{"formula": "low-density amorphous structure of InGaZnO4 at 4.75 grams per cubic centimetre", "case": "O atom (neighbours Ga at 1.82 Å (which has 4 O), Zn at 1.88 Å (3 O), In at 2.54 Å (4 O); 3.37 Å from the defect) at an O vacancy (charge 0; the missing O was bonded to 2 In and 1 Ga; nearest metals In at 1.5 Å, Ga at 1.9 Å, Zn at 3.0 Å, In at 3.1 Å and Ga at 3.4 Å), broadening of 1 eV, energy axis shifted so the ZnO peak matches experiment", "xc": "LAK with a full core hole on r2SCAN geometries", "remark": "not checked against measurements; a learned potential made the glass; includes a lasting rearrangement of the glass", "maximum cross-section σ_max of the 1st of 3 O K-edge absorption peaks [Mb]": 1.26, "O K-edge XAS peak cross-section (peak 2 of 3) [Mb]": 0.53, "peak absorption cross section σ_peak at the oxygen K edge (3rd peak out of 3) [Mb]": 0.47}